Relaxed structures from a DFT study of interstitial O at the metastable form of the coincidence interface of tetragonal MoSi2(110) with O-terminated α-quartz SiO2(0001)

They can include metastable forms and reference structures, such as a clean host or a free molecule. Learned potentials proposed many of the starting structures, and made any amorphous part.

A periodic cell (Mo47O85Si129), relaxed in r2SCAN with the first 48 atoms held:
261
Lattice="13.5521 0 0 6.7438 11.755 0 -0.3492 -0.0214 22.9423" pbc="T T T"
Si 16.511 5.204 0.283
Si 14.201 8.97 0.311
Si 11.928 5.315 0.405
Si 16.348 10.415 0.366
Si 7.39 2.471 0.475
Si 7.372 5.053 0.524
Si 7.349 10.39 0.49
Si 11.913 10.464 0.505
Si 9.685 6.475 0.552
Si 2.932 2.704 0.697
Mo 14.153 3.912 0.733
Mo 16.514 7.814 0.707
Mo 9.684 11.626 0.666
Mo 9.665 3.846 0.772
Si 14.214 6.468 0.814
Mo 7.365 7.794 0.77
Mo 11.899 7.837 0.845
Mo 18.674 11.575 0.752
Mo 14.141 11.664 0.805
Si 5.2 1.276 0.875
Si 9.543 1.252 0.949
Mo 5.162 3.832 0.851
Si 5.188 6.374 0.884
Si 9.77 9.127 0.893
Si 18.676 9.068 0.992
Si 13.552 1.611 1.136
Si 11.629 4.915 20.429
Si 16.412 6.561 20.674
Si 6.897 3.696 20.789
Si 12.889 10.057 20.752
Si 10.749 0.169 20.889
Si 2.037 1.526 20.91
O 11.441 3.391 20.943
Si 7.869 8.209 20.998
O 2.691 5.187 21.535
O 13.506 8.804 21.571
O 2.252 0.127 21.681
O 7.321 2.45 21.734
O 11.479 5.898 21.707
O 16.265 7.817 21.652
O 6.627 4.956 21.784
O 17.121 10.687 21.896
O 12.354 11.065 21.929
O 11.217 1.247 22.045
O 7.086 9.258 22.014
O 1.825 2.641 22.101
O 8.364 7.029 22.054
Si 11.406 2.902 22.54
Mo 1.788 1.879 2.915
Si 8.564 3.199 2.941
Si 10.795 4.495 2.888
Si 15.299 4.522 2.929
Si 13.05 8.448 2.943
Si 8.539 11.031 2.921
Si 13.059 11.016 2.933
Si 17.537 11.027 2.919
Si 8.524 0.547 3.036
Si 4.018 0.558 2.974
Mo 6.277 1.887 3.041
Mo 10.823 1.866 3.019
Si 4.037 3.223 2.997
Si 13.037 3.3 2.959
Si 6.291 4.475 2.96
Mo 4.025 5.824 3.041
Mo 8.544 5.819 2.968
Mo 13.061 5.834 2.988
Si 6.299 7.109 3.008
Si 10.809 7.124 2.971
Si 15.343 7.14 2.951
Si 8.502 8.404 2.963
Si 17.522 8.414 3.05
Mo 6.284 9.722 3.045
Mo 10.775 9.739 3.046
Mo 15.315 9.723 3.034
Si 13.059 0.467 3.099
Si 5.172 1.241 5.217
Si 0.653 1.252 5.247
Si 9.702 1.252 5.236
Si 2.877 2.542 5.226
Mo 14.188 3.84 5.224
Mo 9.678 3.85 5.241
Si 7.429 5.158 5.226
Si 11.928 5.163 5.238
Si 9.648 6.444 5.209
Si 5.133 6.453 5.242
Si 14.164 6.464 5.217
Mo 11.921 7.763 5.241
Si 9.66 9.072 5.223
Si 14.185 9.087 5.217
Mo 9.632 11.705 5.235
Si 7.42 2.547 5.257
Si 11.926 2.551 5.253
Mo 5.15 3.852 5.261
Si 2.885 5.164 5.26
Mo 7.402 7.755 5.262
Mo 16.432 7.76 5.276
Si 5.147 9.073 5.258
Si 7.397 10.36 5.268
Si 11.914 10.373 5.251
Si 16.413 10.373 5.253
Mo 14.161 11.696 5.257
Mo 18.686 11.686 5.271
Si 4.012 0.574 7.455
Si 8.549 0.596 7.491
Si 13.029 0.586 7.523
Mo 1.75 1.896 7.494
Mo 6.287 1.894 7.505
Mo 10.795 1.911 7.503
Si 4.03 3.214 7.496
Si 8.565 3.203 7.544
Si 6.272 4.498 7.519
Mo 4.009 5.826 7.513
Mo 8.544 5.792 7.517
Mo 13.062 5.792 7.498
Si 6.28 7.105 7.534
Si 10.801 7.107 7.458
Si 15.296 7.155 7.503
Si 8.522 8.398 7.519
Si 13.073 8.443 7.528
Si 17.548 8.429 7.538
Mo 6.265 9.7 7.494
Mo 10.764 9.723 7.466
Mo 15.301 9.751 7.489
Si 8.501 11.021 7.51
Si 13.036 11.027 7.508
Si 17.561 11.047 7.529
Si 13.046 3.197 7.567
Si 10.804 4.476 7.571
Si 15.306 4.499 7.553
Si 5.086 1.255 9.675
Si 14.118 1.256 9.725
Si 2.908 2.445 9.68
Mo 5.121 3.85 9.652
Si 9.722 6.434 9.72
Si 14.196 6.477 9.722
Mo 7.442 7.704 9.748
Mo 11.983 7.77 9.655
Si 11.802 10.386 9.71
Si 16.326 10.452 9.722
Mo 9.562 11.651 9.679
Mo 14.067 11.706 9.724
Mo 18.678 11.719 9.691
Si 9.759 1.263 9.762
Si 7.343 2.562 9.783
Mo 9.715 3.842 9.822
Mo 14.292 3.824 9.832
Si 7.453 5.102 9.767
Si 12.035 5.089 9.8
Si 2.941 5.245 9.794
Si 5.1 6.457 9.788
Mo 16.371 7.867 9.768
Si 9.706 9.02 9.763
Si 5.183 9.113 9.783
Si 7.333 10.314 9.761
Mo 14.041 9.129 10.509
Mo 11.903 2.492 10.831
Si 15.562 3.847 11.931
Si 8.87 11.303 11.94
Si 6.709 0.499 11.96
O 10.019 3.632 11.97
Si 7.629 6.699 11.965
Si 16.768 8.722 11.993
Si 12.441 7.747 12.142
O 3.484 3.163 12.346
O 13.502 9.053 12.314
O 5.348 1.209 12.545
O 12.435 1.937 12.63
O 18.217 8.686 12.742
O 7.491 11.73 12.709
O 8.748 5.822 12.769
O 13.334 6.559 12.836
O 6.306 6.573 12.949
O 15.951 9.758 12.938
O 9.535 10.189 12.895
O 11.159 8.023 13.116
O 15.231 4.725 13.25
O 7.607 0.187 13.268
Si 9.416 4.4 13.262
Si 4.459 2.313 13.361
Si 13.308 0.948 13.57
Si 5.516 7.747 13.746
Si 14.261 5.845 13.929
Si 10.402 9.231 13.857
Si 15.217 10.759 13.976
O 5.526 3.282 14.085
O 8.209 3.581 14.054
O 10.612 4.736 14.315
O 3.45 1.537 14.362
O 6.648 8.679 14.428
O 12.299 0.047 14.468
O 14.329 1.765 14.546
O 11.506 10.182 14.551
O 15.294 6.87 14.668
O 4.449 7.095 14.763
O 16.392 11.484 14.782
O 13.249 5.114 14.943
O 9.339 8.543 14.851
Si 6.873 3.49 14.99
O 14.193 9.996 14.961
Si 2.178 1.745 15.364
Si 11.711 5.047 15.457
Si 7.864 8.611 15.497
Si 17.807 11.703 15.51
Si 16.621 6.978 15.609
Si 12.721 10.162 15.62
O 6.657 4.875 15.802
O 6.946 2.254 16.05
O 2.329 3.178 16.064
O 11.359 6.472 16.155
O 10.9 1.342 16.295
O 2.231 0.544 16.443
O 7.668 7.283 16.36
O 7.785 9.933 16.394
O 12.638 11.573 16.392
O 11.728 3.855 16.543
O 3.212 5.641 16.49
O 16.481 8.302 16.529
O 18.058 10.458 16.521
O 12.49 8.894 16.574
Si 7.199 5.872 16.952
Si 6.485 1.127 17.129
Si 2.582 4.321 17.168
Si 11.895 7.548 17.237
Si 11.223 2.538 17.312
Si 8.401 11.076 17.334
Si 17.254 9.394 17.453
O 8.52 5.194 17.582
O 14.71 4.716 17.817
O 7.812 0.664 17.947
O 6.014 6.19 18.01
O 13.135 6.903 18.04
O 5.295 1.679 18.091
O 9.878 2.957 18.112
O 3.64 3.766 18.244
O 10.636 8.002 18.162
O 7.156 11.593 18.21
O 12.381 2.008 18.308
O 16.139 10.226 18.302
O 9.595 10.47 18.251
O 4.796 8.602 18.36
Si 9.253 4.323 18.714
Si 14.065 5.829 18.801
Si 15.23 11.388 18.995
Si 13.138 0.854 19.138
Si 4.438 2.645 19.084
Si 5.452 7.286 19.073
Si 10.242 9.254 19.115
O 10.465 5.207 19.337
O 15.278 6.609 19.513
O 8.129 3.968 19.801
O 13.112 5.041 19.828
O 11.607 9.714 19.833
O 14.032 10.727 19.84
O 9.466 0.497 19.976
O 3.332 1.838 19.966
O 5.513 3.388 20.025
O 4.327 6.575 19.968
O 6.749 7.72 19.957
O 18.792 11.71 19.954
O 0.649 1.582 20.099
O 9.142 8.793 20.219

A slab (Mo47O85Si129, net moment 3.6 μB), relaxed in r2SCAN with the first 48 atoms held:
261
Lattice="13.5521 0 0 6.7438 11.755 0 0 0 35.91" pbc="T T F"
Si 11.629 4.915 14.984
Si 16.412 6.561 15.229
Si 6.897 3.696 15.343
Si 12.889 10.057 15.307
Si 10.749 0.169 15.443
Si 2.037 1.526 15.464
O 11.441 3.391 15.498
Si 7.869 8.209 15.552
O 16.243 5.187 16.089
O 13.506 8.804 16.125
O 2.252 0.127 16.235
O 16.265 7.817 16.206
O 7.321 2.45 16.288
O 6.627 4.956 16.338
O 11.479 5.898 16.261
O 17.121 10.687 16.451
O 12.354 11.065 16.483
O 11.217 1.247 16.599
O 8.364 7.029 16.608
O 7.086 9.258 16.568
O 1.825 2.641 16.655
Si 11.406 2.902 17.094
Si 16.162 5.183 17.779
Si 13.852 8.949 17.808
Si 11.579 5.293 17.901
Si 15.999 10.393 17.863
Si 7.041 2.45 17.971
Si 7.023 5.032 18.02
Si 9.335 6.453 18.048
Si 6.999 10.368 17.986
Si 11.564 10.442 18.001
Si 2.583 2.683 18.193
Mo 13.804 3.891 18.23
Mo 16.165 7.792 18.203
Mo 9.335 11.605 18.162
Mo 18.325 11.553 18.248
Mo 4.813 3.811 18.348
Mo 9.316 3.824 18.268
Si 13.864 6.447 18.31
Mo 7.016 7.773 18.266
Mo 11.55 7.816 18.341
Mo 13.792 11.643 18.301
Si 9.194 1.23 18.445
Si 4.851 1.255 18.372
Si 4.839 6.353 18.38
Si 9.421 9.106 18.389
Si 18.327 9.046 18.489
Si 13.203 1.589 18.633
O 3.88 2.502 6.499
O 10.236 9.239 6.722
O 4.843 1.266 6.785
O 8.738 5.084 6.783
O 5.328 7.556 6.795
O 12.911 1.067 6.858
O 15.032 11.206 6.994
O 15.058 5.228 7.105
O 7.735 10.998 7.832
Si 4.483 2.303 7.988
O 8.232 6.042 7.981
O 17.543 9.392 7.969
Si 13.521 0.512 8.24
Si 9.96 9.833 8.201
O 15.643 4.261 8.254
Si 9.053 4.68 8.317
Si 5.045 8.123 8.28
O 9.098 11.273 8.27
O 16.186 9.05 8.381
Si 15.354 10.523 8.403
O 5.635 3.256 8.567
Si 14.59 5.442 8.642
O 10.538 4.721 8.89
O 6.377 8.699 8.984
O 9.105 8.716 9.007
O 11.325 10.266 8.961
O 12.277 0.009 9.147
O 14.402 1.549 9.117
O 8.249 3.499 9.056
O 13.102 5.119 9.103
O 3.601 1.775 9.211
O 14.003 10.099 9.203
O 4.313 7.11 9.308
O 16.296 11.525 9.266
O 15.156 6.667 9.515
Si 6.761 3.431 9.705
Si 7.731 8.614 9.849
Si 11.732 4.974 9.939
Si 2.191 1.687 9.991
Si 12.585 10.152 9.962
Si 17.696 11.651 10.051
Si 16.592 6.888 10.26
O 6.504 4.807 10.511
O 7.72 7.203 10.638
O 6.72 2.17 10.705
O 2.066 3.099 10.773
O 11.419 6.328 10.765
O 12.419 8.804 10.839
O 10.794 1.248 10.926
O 11.861 3.713 10.942
O 7.771 9.833 10.925
O 3.32 5.497 11.049
O 17.89 10.365 11.032
O 12.563 11.431 10.963
O 2.284 0.478 11.073
O 16.437 8.123 11.303
Si 7.165 5.938 11.452
Si 6.374 0.979 11.725
Si 11.92 7.546 11.7
Si 11.227 2.506 11.812
Si 2.562 4.263 11.754
Si 8.366 10.995 11.862
Si 17.18 9.345 12.059
O 8.471 5.3 12.174
O 14.732 4.818 12.388
O 7.761 0.607 12.498
O 6.013 6.391 12.492
O 9.906 3.073 12.573
O 13.175 7.024 12.582
O 10.682 8.017 12.654
O 7.103 11.536 12.723
O 5.234 1.492 12.767
O 3.616 3.66 12.815
O 9.528 10.409 12.841
O 12.352 1.991 12.865
O 16.08 10.188 12.911
O 18.322 8.712 13.035
Si 9.235 4.38 13.247
Si 14.055 5.915 13.349
Si 5.428 7.359 13.639
Si 15.215 11.386 13.56
Si 13.136 0.827 13.657
Si 4.444 2.58 13.665
Si 10.251 9.217 13.651
O 10.439 5.234 13.931
O 15.244 6.667 14.124
O 13.086 5.095 14.348
O 8.138 3.957 14.356
O 11.606 9.699 14.395
O 9.471 0.506 14.526
O 4.319 6.571 14.508
O 14.038 10.761 14.459
O 18.806 11.71 14.535
O 14.227 1.552 14.611
O 3.371 1.828 14.618
O 5.531 3.379 14.558
O 6.721 7.722 14.56
O 9.173 8.722 14.78
Mo 1.442 1.856 20.423
Si 8.218 3.175 20.433
Si 10.45 4.474 20.378
Si 14.955 4.502 20.421
Si 14.996 7.119 20.445
Si 12.708 8.432 20.439
Si 8.195 11.011 20.418
Si 12.714 10.995 20.432
Si 17.192 11.008 20.418
Si 3.675 0.538 20.474
Si 8.176 0.525 20.536
Mo 10.478 1.845 20.517
Mo 5.933 1.861 20.543
Si 3.692 3.2 20.492
Si 12.69 3.278 20.451
Si 5.946 4.451 20.457
Mo 3.68 5.804 20.536
Mo 8.198 5.799 20.47
Mo 12.716 5.816 20.49
Si 5.954 7.088 20.501
Si 10.465 7.106 20.465
Si 8.159 8.385 20.46
Si 17.176 8.394 20.547
Mo 5.942 9.704 20.541
Mo 14.97 9.704 20.542
Si 12.712 0.45 20.599
Mo 10.431 9.722 20.552
Si 4.828 1.217 22.724
Si 9.36 1.224 22.717
Si 13.864 1.233 22.741
Si 2.541 2.523 22.719
Mo 9.339 3.822 22.74
Mo 13.845 3.822 22.724
Si 7.081 5.137 22.715
Si 11.59 5.148 22.727
Si 16.099 5.14 22.748
Si 4.793 6.431 22.73
Si 9.307 6.426 22.694
Si 13.824 6.453 22.713
Mo 11.581 7.754 22.74
Si 9.322 9.055 22.728
Si 13.847 9.066 22.732
Si 18.362 9.055 22.743
Si 16.076 10.352 22.749
Si 7.074 2.518 22.754
Si 11.584 2.526 22.767
Mo 4.809 3.825 22.756
Mo 7.058 7.741 22.761
Mo 16.097 7.741 22.774
Si 7.06 10.343 22.764
Si 11.582 10.359 22.761
Mo 9.293 11.683 22.752
Mo 13.826 11.675 22.78
Mo 18.343 11.667 22.774
Si 10.466 7.107 24.932
Si 3.674 0.539 24.982
Si 12.704 0.542 25.023
Si 8.211 0.576 25.035
Mo 1.428 1.876 24.987
Mo 5.935 1.875 25.017
Si 3.686 3.177 25.037
Si 8.219 3.189 24.995
Si 5.915 4.454 24.995
Si 10.457 4.498 25.017
Si 14.956 4.499 25
Mo 3.674 5.779 24.995
Mo 8.193 5.785 24.986
Mo 12.709 5.809 24.978
Si 5.942 7.076 25.029
Si 14.96 7.139 25.024
Si 8.185 8.367 25.02
Si 17.23 8.411 24.992
Mo 5.934 9.689 24.991
Mo 10.434 9.703 24.98
Mo 14.973 9.726 25.003
Si 8.177 10.999 25.021
Mo 10.482 1.885 25.058
Si 12.703 3.199 25.074
Si 12.738 8.44 25.059
Si 12.718 11.003 25.058
Si 17.218 11.009 25.054
Si 13.788 1.395 27.137
Si 4.758 1.085 27.231
Si 2.569 2.335 27.23
Si 7.111 2.535 27.218
Mo 9.354 3.867 27.2
Mo 13.887 3.902 27.206
Si 7.011 5.031 27.182
Si 16.128 5.316 27.239
Si 9.437 6.459 27.183
Mo 7.085 7.615 27.236
Mo 11.608 7.78 27.175
Mo 16.097 7.815 27.191
Si 7.046 10.11 27.232
Mo 9.22 11.599 27.202
Mo 13.805 11.679 27.239
Mo 18.386 11.66 27.237
Mo 4.779 3.758 27.282
Si 11.634 5.171 27.315
Si 4.765 6.429 27.27
Si 13.853 6.475 27.313
Si 9.368 9.017 27.264
Si 18.383 9.001 27.267
Si 11.498 10.331 27.3
Si 16.069 10.395 27.305
Si 9.377 1.217 27.415
Mo 11.542 2.565 27.523
Mo 13.833 9.15 27.8
Si 7.095 11.709 28.919
Si 2.5 3.81 28.963
Si 8.148 5.869 29.024
Si 5.855 1.954 29.099
Si 12.664 7.265 29.486
Si 15.088 7.356 29.467
O 13.856 8.626 29.771

A slab (Mo47O85Si129, net moment 3.6 μB), relaxed in r2SCAN with the first 48 atoms held:
261
Lattice="13.5521 0 0 6.7438 11.755 0 0 0 35.91" pbc="T T F"
Si 11.629 4.915 14.984
Si 16.412 6.561 15.229
Si 6.897 3.696 15.343
Si 12.889 10.057 15.307
Si 10.749 0.169 15.443
Si 2.037 1.526 15.464
O 11.441 3.391 15.498
Si 7.869 8.209 15.552
O 16.243 5.187 16.089
O 13.506 8.804 16.125
O 2.252 0.127 16.235
O 16.265 7.817 16.206
O 7.321 2.45 16.288
O 6.627 4.956 16.338
O 11.479 5.898 16.261
O 17.121 10.687 16.451
O 12.354 11.065 16.483
O 11.217 1.247 16.599
O 8.364 7.029 16.608
O 7.086 9.258 16.568
O 1.825 2.641 16.655
Si 11.406 2.902 17.094
Si 16.162 5.183 17.779
Si 13.852 8.949 17.808
Si 11.579 5.293 17.901
Si 15.999 10.393 17.863
Si 7.041 2.45 17.971
Si 7.023 5.032 18.02
Si 9.335 6.453 18.048
Si 6.999 10.368 17.986
Si 11.564 10.442 18.001
Si 2.583 2.683 18.193
Mo 13.804 3.891 18.23
Mo 16.165 7.792 18.203
Mo 9.335 11.605 18.162
Mo 18.325 11.553 18.248
Mo 4.813 3.811 18.348
Mo 9.316 3.824 18.268
Si 13.864 6.447 18.31
Mo 7.016 7.773 18.266
Mo 11.55 7.816 18.341
Mo 13.792 11.643 18.301
Si 9.194 1.23 18.445
Si 4.851 1.255 18.372
Si 4.839 6.353 18.38
Si 9.421 9.106 18.389
Si 18.327 9.046 18.489
Si 13.203 1.589 18.633
O 3.876 2.51 6.499
O 10.236 9.241 6.721
O 4.843 1.275 6.78
O 8.74 5.081 6.783
O 5.33 7.554 6.796
O 12.905 1.07 6.862
O 15.031 11.205 6.993
O 15.059 5.229 7.105
O 7.735 10.999 7.828
Si 4.48 2.307 7.988
O 8.234 6.04 7.98
O 17.541 9.39 7.968
Si 13.519 0.513 8.24
Si 9.959 9.833 8.201
O 15.643 4.262 8.254
Si 9.052 4.677 8.317
Si 5.043 8.123 8.28
O 9.097 11.273 8.27
O 16.185 9.05 8.383
Si 15.353 10.523 8.403
O 5.63 3.26 8.57
Si 14.589 5.442 8.642
O 10.537 4.716 8.893
O 6.375 8.698 8.984
O 9.103 8.716 9.004
O 11.323 10.265 8.962
O 12.278 0.006 9.149
O 14.401 1.549 9.118
O 8.246 3.498 9.055
O 13.101 5.118 9.101
O 3.6 1.771 9.208
O 14.002 10.101 9.203
O 4.311 7.109 9.308
O 16.296 11.526 9.264
O 15.154 6.666 9.516
Si 6.759 3.43 9.706
Si 7.73 8.614 9.849
Si 11.732 4.973 9.939
Si 2.19 1.686 9.991
Si 12.583 10.152 9.962
Si 17.695 11.652 10.051
Si 16.59 6.888 10.261
O 6.505 4.805 10.515
O 7.72 7.202 10.636
O 6.717 2.167 10.703
O 2.069 3.1 10.77
O 11.418 6.327 10.763
O 12.42 8.803 10.838
O 10.793 1.252 10.922
O 11.864 3.714 10.944
O 7.772 9.833 10.924
O 17.888 10.368 11.035
O 12.561 11.429 10.966
O 2.282 0.479 11.074
O 3.319 5.499 11.052
O 16.436 8.124 11.303
Si 7.166 5.938 11.453
Si 6.374 0.977 11.726
Si 11.921 7.545 11.699
Si 11.227 2.506 11.811
Si 2.563 4.262 11.755
Si 8.367 10.994 11.862
Si 17.179 9.346 12.06
O 8.472 5.301 12.176
O 14.733 4.814 12.391
O 7.762 0.606 12.496
O 6.013 6.392 12.492
O 9.907 3.073 12.572
O 13.176 7.021 12.579
O 10.684 8.016 12.655
O 7.104 11.532 12.725
O 5.236 1.491 12.769
O 3.619 3.658 12.813
O 9.53 10.408 12.839
O 12.352 1.988 12.864
O 16.079 10.187 12.914
O 18.322 8.712 13.035
Si 9.235 4.38 13.247
Si 14.056 5.913 13.349
Si 5.428 7.359 13.64
Si 15.215 11.386 13.561
Si 13.136 0.825 13.658
Si 4.445 2.579 13.665
Si 10.252 9.216 13.65
O 10.439 5.234 13.931
O 15.244 6.666 14.123
O 13.087 5.095 14.349
O 8.138 3.956 14.356
O 11.607 9.698 14.395
O 9.471 0.507 14.526
O 4.319 6.571 14.508
O 14.037 10.763 14.459
O 18.806 11.709 14.536
O 14.227 1.551 14.611
O 3.371 1.828 14.618
O 5.53 3.379 14.559
O 6.721 7.722 14.56
O 9.173 8.721 14.779
Mo 1.443 1.856 20.422
Si 8.218 3.176 20.435
Si 12.69 3.279 20.449
Si 10.45 4.475 20.378
Si 14.954 4.503 20.421
Si 14.996 7.119 20.445
Si 12.707 8.431 20.438
Si 8.195 11.011 20.416
Si 12.713 10.994 20.431
Si 17.191 11.008 20.416
Si 3.676 0.538 20.474
Si 8.175 0.526 20.536
Mo 10.476 1.846 20.517
Mo 5.933 1.859 20.547
Si 3.694 3.201 20.492
Si 5.947 4.451 20.457
Mo 3.68 5.803 20.537
Mo 8.199 5.799 20.471
Mo 12.716 5.816 20.491
Si 5.955 7.087 20.501
Si 10.464 7.106 20.466
Si 8.159 8.384 20.46
Si 17.176 8.394 20.546
Mo 5.942 9.703 20.539
Mo 14.968 9.705 20.54
Si 12.712 0.45 20.596
Mo 10.431 9.722 20.553
Si 4.831 1.219 22.734
Si 9.358 1.224 22.718
Si 13.863 1.235 22.735
Si 2.54 2.525 22.715
Mo 9.336 3.821 22.745
Mo 13.844 3.824 22.721
Si 7.082 5.136 22.72
Si 11.588 5.148 22.727
Si 16.099 5.141 22.747
Si 4.793 6.428 22.735
Si 9.305 6.426 22.7
Si 13.825 6.452 22.715
Mo 11.58 7.754 22.743
Si 9.32 9.056 22.728
Si 13.846 9.067 22.728
Si 18.362 9.053 22.739
Si 16.077 10.351 22.738
Si 7.072 2.519 22.762
Si 11.584 2.527 22.758
Mo 4.814 3.822 22.757
Mo 7.058 7.741 22.76
Mo 16.094 7.743 22.772
Si 7.06 10.344 22.758
Si 11.581 10.361 22.764
Mo 9.293 11.685 22.751
Mo 13.827 11.672 22.786
Mo 18.341 11.666 22.767
Si 10.454 7.111 24.932
Si 3.665 0.538 24.977
Si 12.705 0.542 25.011
Si 8.205 0.581 25.03
Mo 1.421 1.877 24.98
Mo 5.939 1.869 25.043
Mo 10.485 1.88 25.042
Si 3.676 3.178 25.015
Si 8.222 3.186 25.004
Si 5.922 4.463 25.012
Si 10.457 4.496 25.022
Si 14.959 4.501 25.003
Mo 3.669 5.781 24.991
Mo 8.195 5.787 24.997
Mo 12.706 5.813 24.984
Si 5.944 7.074 25.025
Si 14.974 7.137 25.026
Si 8.181 8.372 25.018
Si 12.729 8.43 25.041
Si 17.235 8.406 24.987
Mo 5.931 9.692 24.983
Mo 10.427 9.704 24.981
Mo 14.971 9.724 25.016
Si 8.169 10.998 25.013
Si 17.219 11.008 25.039
Si 12.695 3.202 25.067
Si 12.709 10.999 25.073
Si 13.784 1.389 27.125
Si 4.699 1.08 27.203
Si 2.561 2.345 27.226
Mo 4.784 3.779 27.226
Mo 9.365 3.861 27.191
Mo 13.869 3.901 27.197
Si 9.418 6.454 27.197
Mo 7.085 7.629 27.223
Mo 11.584 7.787 27.191
Mo 16.14 7.801 27.19
Si 7.043 10.12 27.229
Mo 9.199 11.598 27.2
Mo 18.387 11.666 27.225
Si 9.416 1.209 27.334
Si 7.108 2.606 27.308
Si 6.99 5.049 27.264
Si 11.645 5.176 27.324
Si 16.14 5.302 27.282
Si 4.787 6.414 27.266
Si 13.904 6.466 27.292
Si 9.346 9.019 27.265
Si 18.4 8.991 27.253
Si 11.459 10.346 27.323
Si 16.087 10.395 27.28
Mo 13.81 11.684 27.253
Mo 11.56 2.57 27.54
Mo 13.801 9.154 27.597
O 7.009 1.698 28.786
Si 7.073 11.721 28.925
Si 2.478 3.775 28.996
Si 8.154 5.927 29.068
Si 5.384 2.242 29.197
Si 12.745 7.282 29.328
Si 14.975 7.777 29.383
